{"formula": "a-InGaZnO4 (cooling rate 270 K/ps)", "case": "Zn atom (bonded to 3 O at 1.85 to 2.01 Å), defect-free, quenched sample 1", "xc": "r2SCAN", "remark": "such values missed their lab check; a learned potential made the glass", "electric quadrupole interaction constant C_Q(⁶⁷Zn) [MHz]": 50.0, "EFG tensor asymmetry": 0.52}